DFT results

| formula | system | theory | remark | result |
|---|---|---|---|---|
| gas-phase dissociative electron attachment e⁻ + BMe2(OSiMe3) → BMe2 + OSiMe3⁻ | - | r2SCAN-D4//ωB97X-D3(BJ) | not checked against measurements | thermochemical onset at 0 K 3.30 eV |
| In-Ga-O in the amorphous phase (In:Ga at. ratio 1:1) | O atom (bonded to 3 In; 2.71 Å from the defect) at an O vacancy holding one H (charge -1; as H on metal; the missing O was bonded to 4 In; nearest metals In at 2.1 Å, In at 2.3 Å, In at 2.3 Å, In at 2.6 Å and Ga at 3.1 Å) | LAK on r2SCAN geometries | such values missed their lab check; a learned potential made the glass; it may ionize in a larger cell; metals trap two of the electrons, and in HSE06 such forms are almost never as stable as charge +1 | nuclear quadrupole coupling constant C_Q of ¹⁷O 4.52 MHz |
| wurtzite AlN | v_{N}–B_{Al} center, charge -1, atom: Al with 3 N at 1.92 to 2.06 Å and 1 B at 2.30 Å, 1.7 Å from the defect | r2SCAN ΔSCF | such values missed their lab check, which had only other elements | Al 2p binding energy shift with respect to the pristine bulk -0.88 eV; initial-state Al 2p binding-energy shift with respect to the pristine crystal -0.45 eV; final-state relaxation contribution to the Al 2p BE shift from the perfect-lattice value -0.43 eV |
| amorphous oxide with a metal composition of In:Ga:Zn = 3:1:1 | Zn atom (bonded to 4 O; 2.74 Å from the defect) at an O vacancy (charge +2; the missing O was bonded to 1 In and 3 Zn; nearest metals Zn at 2.2 Å, Zn at 2.6 Å, In at 2.7 Å, Zn at 2.7 Å and Zn at 3.3 Å) | r2SCAN | such values missed their lab check; a learned potential made the glass | zinc-67 quadrupolar coupling C_Q 25.5 MHz; quadrupolar asymmetry parameter η_Q 0.07 |